Calculated properties

- bare TiN(100), reaction [C4H9S]* + WOCl4 → Cl* + [C4H9S]WOCl3* at a full inhibitor layer of butanethiol (bound by BuSH → C4H9S* + ½ H2; 5.6 per nm²), less one molecule per cell,, 1.78 nm² cell: r2SCAN+rVV10 (remark: other bonds change too; the reference layer relaxed to a lower form) Bader charge of the reacting Ti atom at the transition state 1.96 e, Bader charge of the reacting S atom at the transition state -0.48 e, Bader charge of the reacting W atom at the transition state 2.06 e, Bader charge of the reacting Cl atom at the transition state -0.65 e